Simulation summary

* Cr2TiS4 (C2/m), (001) surface, 5.3 Å film: GGA-PBEsol near-Fermi-level density of states (DOS, window half-width ≈ 0.2 eV) 0.757 states/eV per atom, electron spin polarization in an energy window around E_F 23.25 %, largest local spin magnetic moment μ_spin 1.346 Bohr magnetons
* Co₃Pd₂ (001) (C2/m, No. 12), 12.3-Å-thick slab: GGA-PBEsol near-Fermi-level density of states (DOS, window half-width ≈ 0.2 eV) 1.098 states/eV per atom, electron spin polarization in an energy window around E_F -75.07 %, largest local spin magnetic moment μ_spin 1.934 Bohr magnetons
* cubic V₄GaS₈ (001), 9.7-Å-thick slab: r2SCAN meta-GGA (remark: doubtful) near-Fermi-level density of states (DOS, window half-width ≈ 0.2 eV) 0.247 states/eV per atom, electron spin polarization in an energy window around E_F -52.26 %
* ordered Hf₀.₅Ti₀.₅Si₂ (010) (Amm2, No. 38), 7.2-Å-thick slab: r2SCAN meta-GGA near-Fermi-level density of states (DOS, window half-width ≈ 0.2 eV) 0.595 states/eV per atom
* ordered W₀.₈Mo₀.₂ (0001) (R3̄m, No. 166), 9.1-Å-thick slab: GGA-PBE near-Fermi-level density of states (DOS, window half-width ≈ 0.2 eV) 0.713 states/eV per atom
* LiAg₃ (100) (I4/mmm, No. 139), 4.0-Å-thick slab: GGA-PBEsol (remark: doubtful: the k-mesh, or the interpolation on it, may be too coarse) near-Fermi-level density of states (DOS, window half-width ≈ 0.2 eV) 0.197 states/eV per atom
* AgAu₂ (Immm, No. 71): GGA-PBEsol near-Fermi-level density of states (DOS, window half-width ≈ 0.2 eV) 0.261 states/eV per atom, mean magnitude of the group velocity on the Fermi surface 12.15 10⁵ m/s
* ordered CoGe₀.₅Si₀.₅ (100) (C2/m, No. 12), 17.3-Å-thick slab: GGA-PBE near-Fermi-level density of states (DOS, window half-width ≈ 0.2 eV) 0.620 states/eV per atom
* ordered PtGe₀.₅Si₀.₅ (010) (P2₁/m, No. 11), 3.7-Å-thick slab: GGA-PBE near-Fermi-level density of states (DOS, window half-width ≈ 0.2 eV) 0.578 states/eV per atom
* VMo₄ (010) (Fmmm, No. 69), 8.9-Å-thick slab: GGA-PBE near-Fermi-level density of states (DOS, window half-width ≈ 0.2 eV) 0.952 states/eV per atom
* RhIrO₄ (010) (Cmmm, No. 65), 12.9-Å-thick slab: GGA-PBE near-Fermi-level density of states (DOS, window half-width ≈ 0.2 eV) 0.683 states/eV per atom
* ordered W₀.₆Mo₀.₄, thin (100)-oriented layer, ~13 Å thick ({211} of the parent cubic lattice), outermost W replaced by Nb: WC near-Fermi-level density of states (DOS, window half-width ≈ 0.2 eV) 0.773 states/eV per atom
* V₂CrFe (110) (P4/mmm, No. 123), 6.0-Å-thick slab: GGA-PBE (remark: doubtful) near-Fermi-level density of states (DOS, window half-width ≈ 0.2 eV) 1.339 states/eV per atom
* B2 AgCd (110), 4.7-Å-thick slab: DFT-LDA (remark: doubtful) near-Fermi-level density of states (DOS, window half-width ≈ 0.2 eV) 0.474 states/eV per atom
* Al₃Co (Pm3̄m, No. 221): PW91 near-Fermi-level density of states (DOS, window half-width ≈ 0.2 eV) 0.356 states/eV per atom, mean magnitude of the group velocity on the Fermi surface 5.627 10⁵ m/s
* MnSSe (P2/m): rev-vdW-DF2 near-Fermi-level density of states (DOS, window half-width ≈ 0.2 eV) 0.546 states/eV per atom, electron spin polarization in an energy window around E_F -27.04 %, largest local spin magnetic moment μ_spin 2.737 Bohr magnetons